At the rev-vdW-DF2 level, the reaction NH₂* → NH* + H* on Mo(110) precovered with 12.5 NH per nm² (slab area 1.12 × 10⁻¹⁴ cm² per cell) (remark: this method missed its lab check on clean surfaces' barriers; the layer rearranges into a higher form than its reference, and a lower one may exist; the barrier may be too high, as the path starts above the reactants' lowest state) shows a reverse barrier height, Eb,rev, from products at infinite separation on the surface of 1.39 eV.